- amorphous InGaZnO4, O atom (neighbours Ga at 1.86 Å (which has 4 O), Ga at 1.88 Å (4 O), Zn at 1.98 Å (4 O); 2.56 Å from the defect) at interstitial H (charge -1; as H on metal; nearest metals Ga at 1.6 Å, Ga at 2.1 Å, Zn at 3.3 Å, In at 3.3 Å and Ga at 3.3 Å): LAK on r²SCAN geometries (remark: such values missed their lab check; a learned potential made the glass; usually not the lowest form at this charge; the sign means little, as η is near 1) C_Q (e²qQ/h) of ¹⁷O 4.87 MHz, ηQ 0.91
- amorphous 2:1:1 indium-gallium-zinc oxide, O atom (bonded to 2 Ga and 2 Zn at 1.88 to 2.23 Å), defect-free, melt-quenched sample 1: HSE06 on r²SCAN geometries (remark: such values missed their lab check; a learned potential made the glass) C_Q (e²qQ/h) of ¹⁷O 1.83 MHz
- amorphous 3:1:1 indium-gallium-zinc oxide, O atom (bonded to 1 In, 1 Ga and 2 Zn; 2.91 Å from the defect) at an O vacancy holding one H (charge +1; as H on metal; the missing O was bonded to 3 In and 1 Ga; nearest metals Ga at 1.7 Å, In at 2.3 Å, In at 2.6 Å, In at 2.7 Å and In at 3.3 Å): r2SCAN (remark: such values missed their lab check; a learned potential made the glass; the sign means little, as η is near 1) C_Q (e²qQ/h) of ¹⁷O -1.99 MHz, ηQ 0.91
- amorphous In-Ga-Zn oxide (In:Ga:Zn = 1:1:4), O atom (bonded to 1 Ga and 2 Zn; 2.65 Å from the defect) at interstitial H (charge -1; as a hydroxyl; nearest metals Zn at 2.4 Å, Zn at 2.5 Å, Ga at 2.5 Å, Ga at 2.8 Å and In at 3.2 Å): LAK on r²SCAN geometries (remark: such values missed their lab check; a learned potential made the glass; it may ionize in a larger cell; metals trap two of the electrons, and in HSE06 such forms are almost never as stable as charge +1; includes a lasting rearrangement of the glass) C_Q (e²qQ/h) of ¹⁷O -3.50 MHz
- amorphous 5:1:3 indium-gallium-zinc oxide, O atom (bonded to 2 In and 2 Zn; 3.08 Å from the defect) at an O vacancy holding one H (charge +1; as H on metal; the missing O was bonded to 2 In, 1 Ga and 1 Zn; nearest metals In at 2.0 Å, In at 2.2 Å, Zn at 2.5 Å, Ga at 2.8 Å and Zn at 3.6 Å): LAK on r²SCAN geometries (remark: such values missed their lab check; a learned potential made the glass; the structure isn't a minimum in HSE06) C_Q (e²qQ/h) of ¹⁷O -1.83 MHz
- amorphous 3:1:2 indium-gallium-zinc oxide, O atom (bonded to 1 In, 1 Ga and 1 Zn at 1.83 to 2.10 Å), defect-free, melt-quenched sample 1: HSE06 on r²SCAN geometries (remark: such values missed their lab check; a learned potential made the glass) C_Q (e²qQ/h) of ¹⁷O 5.77 MHz
- amorphous In-Ga mixed oxide with a molar In-to-Ga ratio of 1:5, O atom (neighbours Ga at 1.89 Å (which has 5 O), In at 2.11 Å (6 O), In at 2.14 Å (5 O); 2.81 Å from the defect) at an O vacancy holding one H (charge -1; as H on metal; the missing O was bonded to 1 In and 2 Ga; nearest metals Ga at 1.9 Å, In at 2.0 Å, Ga at 2.4 Å, Ga at 3.4 Å and Ga at 3.6 Å): HSE06 on r²SCAN geometries (remark: such values missed their lab check; a learned potential made the glass; metals trap two of the electrons, and in HSE06 such forms are almost never as stable as charge +1) C_Q (e²qQ/h) of ¹⁷O 3.46 MHz, ηQ 0.57
- amorphous In-Ga mixed oxide with a molar In-to-Ga ratio of 3:1, O atom (bonded to 3 In at 2.06 to 2.11 Å) (the higher in coupling of 2 such), defect-free, melt-quenched sample 2: HSE06 on r²SCAN geometries (remark: such values missed their lab check; a learned potential made the glass) C_Q (e²qQ/h) of ¹⁷O 5.85 MHz